Calculated properties

## bare tetragonal SrTiO3(001), TiO2-ended, ordered monolayer of the thiol C8H18S (R-SH → RS* + H*, R = octyl, H* on a surface anion), molecular coverage 3.3 nm⁻², 1 per periodic cell
r²SCAN+rVV10 on rev-vdW-DF2 geometries results
remark: this kind of calculation missed its lab check; such changes were mostly too negative
change in work function after coating, taken as the vacuum-level step with band bending neglected: 0.45 eV

## clean (110) facet of RuAl, ordered monolayer of the phosphonic acid C6H7O3P (R-PO(OH)2 → RPO3* + H2, R = phenyl), molecular coverage 3.99 nm⁻², 2 per periodic cell
BEEF-vdW on rev-vdW-DF2 geometries results
remark: this kind of calculation missed its lab check; r2SCAN+rVV10's magnetism here may be an artefact; such changes were mostly too negative
WF shift vs. uncoated substrate: -1.25 eV